Simulation summary

| Compound | Symmetry | Case | Method | Result |
|---|---|---|---|---|
| rhombohedral lanthanum aluminum oxide | R-3c | pair made of substitutional Sr on the La site and substitutional F on the O site, charge 0, atom: Sr with 1 F at 2.54 Å, 11 O at 2.61 to 2.83 Å and 2 Al at 3.22 Å, part of the defect | r2SCAN | Sr Bader charge q (ground state) 1.62 e |
| monoclinic hafnium dioxide | P21/c | pair made of substitutional Sr on the Hf site and substitutional S on the O site, charge -2, on the O site with 3 Hf at 2.04 to 2.14 Å, atom: Sr with 6 O at 2.28 to 2.51 Å and 1 S at 2.77 Å, part of the defect | r2SCAN | Sr Bader charge q (ground state) 1.56 e |
| tetragonal strontium titanium oxide | I4/mcm | substitutional Pd on the Ti site, charge 0, atom: Sr with 12 O at 2.66 to 2.87 Å and 1 Pd at 3.36 Å, 3.4 Å from the defect | r2SCAN | Sr Bader charge q (ground state) 1.63 e; change in Sr Bader charge relative to the perfect crystal 0.00 e |
| SrO | Fm-3m | - | r2SCAN | q_Bader(Sr), 6-fold O-coordinated site 1.52 e; q_Bader(O), 6-fold Sr-coordinated site -1.52 e |
| HfZrO4 | Pc | Sr on Hf's site next to Sr on Hf's site, polar orthorhombic phase, Hf and Zr in alternate (001) planes, charge -2, atom: Sr with 8 O at 2.34 to 3.07 Å, part of the defect | r2SCAN | Sr Bader charge q (ground state) 1.60 e |